1T-PdTe2 was studied in vdW-DF-cx (remark: doubtful: it includes the strain energy of another functional's geometry), where its E − E_pyrite equals -18.57 meV atom⁻¹. laurite (RuS2) (started as P1) was studied in PET-OMat-S+D3(BJ) (machine-learned potential), where its E − E_pyrite equals 0.000 meV atom⁻¹. RuSe2 (P-3m1) was studied in PET-OMAD-S (machine-learned potential) (remark: doubtful: it includes the strain energy of another functional's geometry), where its E − E_pyrite equals 311.2 meV atom⁻¹. Within PET-OMat-S (machine-learned potential), ZnSe2 (P-3m1) (remark: doubtful: it includes the strain energy of another functional's geometry) is found to have an E − E_pyrite of 225.9 meV atom⁻¹. RhSe2 (P63/mmc) was studied in optB86b-vdW (remark: doubtful: it includes the strain energy of another functional's geometry), where its E − E_pyrite equals 264.4 meV atom⁻¹.